First-principles data

According to HSE06, the point defect Pd_Si in zinc-blende Si0.5Ge0.5 (an ordered alloy, charge +1, spin 1/2, about C3v symmetry, nucleus: Pd with 4 Ge at 2.43 to 2.45 Å, part of the defect, 2.43 Å from the atom with the most spin) (remark: transition-metal guests' couplings missed their lab check; sensitive to the k-mesh; rough, as it's sensitive to the k-mesh; the orbital term is left out, and may be large) has a smallest-magnitude principal value of the ¹⁰⁵Pd hyperfine tensor of 25.2 MHz, a ¹⁰⁵Pd hyperfine tensor eigenvalue of intermediate absolute value of 25.2 MHz, a ¹⁰⁵Pd principal hyperfine coupling of largest magnitude of -41.1 MHz and a core-polarization part of the isotropic ¹⁰⁵Pd hyperfine coupling of 3.13 MHz.

According to HSE06, the point defect Pd_Al in wurtzite aluminium nitride (charge -2, spin 1/2, about Cs symmetry, nucleus: Pd with 4 N at 2.15 to 2.31 Å, part of the defect and with the most spin) (remark: transition-metal guests' couplings missed their lab check; the orbital term is left out, and may be large) has a smallest-magnitude principal value of the ¹⁰⁵Pd hyperfine tensor of 1.18 MHz, a ¹⁰⁵Pd hyperfine tensor eigenvalue of intermediate absolute value of 89.8 MHz, a ¹⁰⁵Pd principal hyperfine coupling of largest magnitude of 148 MHz and a core-polarization part of the isotropic ¹⁰⁵Pd hyperfine coupling of 22.3 MHz.